Computed values

At the r2SCAN+rVV10 level, NiRh2Sb3 [C2/m] shows a calculated density of 9.49 g/cm³, an energy above the convex hull of competing phases of 14 meV/atom, an atomisation energy per atom of 4.59 eV atom⁻¹ and a density of states at the Fermi level of 0.50 per eV per atom. At the r2SCAN+rVV10 level, Sn2O3 [P21/c] shows a formation enthalpy of -1.74 eV atom⁻¹. At the GGA-PBEsol level, Ti<sub>3</sub>OsIr [I4mm] shows a volume of 14.7 Å^3/atom. At the r²SCAN level, Fe<sub>4</sub>Ge<sub>3</sub> [P-3m1] shows a calculated density of 7.47 g/cm³, an energy above the convex hull of competing phases of 35 meV/atom and a density of states at the Fermi level of 0.46 per eV per atom.